Simulation summary

A B dopant on an O site in orthorhombic ZnMgO<sub>2</sub> in No. 26 (ordered alloy, 2a site coordinated by 2 Mg and 2 Zn at an average distance of 1.98 Å) was studied in DFT-HSE06, where its q<sub>max</sub> (stable charge states) equals 5 e and its lowest value of q among the stable charge states equals 0.00 e.
Within DD-RSH-CAM, Na at an interstitial site in cubic lanthanum oxide (remark: a lower state may be missing; this method missed its lab check) is found to have a q<sub>max</sub> (stable charge states) of 1 e and a lowest value of q among the stable charge states of 0.00 e.
Within DFT-HSE06, a Ru dopant on a Mg site in magnesium aluminate spinel in No. 227 (remark: the carriers may be the host's own; a charge may not be stable) is found to have a q<sub>max</sub> (stable charge states) of 3 e.
A Be dopant on an Y site in monoclinic Al<sub>3</sub>YN<sub>4</sub> in No. 8 (alloy with an ordered atomic arrangement) was studied in DD-RSH-CAM (remark: a further charge may be stable; this method missed its lab check), where its q<sub>max</sub> (stable charge states) equals 1 e and its lowest value of q among the stable charge states equals -1 e.
Within DD-RSH-CAM, Sn on P's site in InAlP2 in P-4m2 (remark: a charge may not be stable; this method missed its lab check) is found to have a q<sub>max</sub> (stable charge states) of 2 e.
P on Se's site in free-standing monolayer WSe2 (2H) under 4% biaxial tension was studied in DFT-HSE06, where its upper end of the range of stable charges equals 0.00 e and its smallest stable q (signed) equals -1 e.
Within r2SCAN+rVV10 with HSE06 band edges, Re on Bi's site in rhombohedral Bi2Te3 in R-3m (remark: this method missed its lab check) is found to have a q<sub>max</sub> (stable charge states) of 1 e and a lowest value of q among the stable charge states of 0.00 e.
Within DD-RSH-CAM, Pt at an interstitial site in HZO in No. 65 (remark: a further charge may be stable; a lower state may be missing; this method missed its lab check) is found to have a q<sub>max</sub> (stable charge states) of 4 e.